First-principles data

crystal & symmetry & case & functional & total spin moment m$_s$ of the cell [Bohr magnetons] & highest spin magnetic moment among all atomic sites [Bohr magnetons] \\
\hline
TiV$_2$MoO$_{10}$ & P4mm, #99 & chlorine-on-oxygen substitution (next to 1 V), 10% Cl & PBEsol+U & 1 & 0.829 \\
B1 NaI & - & tellurium-on-iodine substitution, 1 in 16 & DFT-PBE & 1 & 0.301 \\
K4Br3Cl & Im-3m & O substituting for Br, 1 in 12 & DFT (r2SCAN) & 1 & 0.964 \\
cubic GaN & - & neutral gallium vacancy, 32-atom cell & DFT (r2SCAN) & 3 & 0.503 \\